DFT results

Task: estimate the HSE result for a Sr dopant on a Zn site in SnZn$_{2}$O$_{4}$ (No. 91) (on the 4c site with 4 O neighbours at a mean 1.99 Å) (remark: this charge state isn't settled).
Answer: distance from the Sr atom to its nearest neighbour, O (charge 0) 2.25 Å and displacement of the Sr atom from the lattice site (charge 0) 0.04 Å